According to RPBE, a (10-10)-oriented Pd3Te8 surface (#148) has a ΔE_ads(OOH) at the RPBE level of 4.33 eV. At the RPBE level, the (110) surface of Ag4CuF5 (I4/m) (remark: relaxed again into space group C2/m, with a volume 14% larger than its try's) shows a ΔE_ads(OOH) at the RPBE level of 4.19 eV. At the RPBE level, MgAuSb (#216) (remark: +3.21 eV on another face) shows a ΔE_ads(OOH) at the RPBE level of 2.612 eV.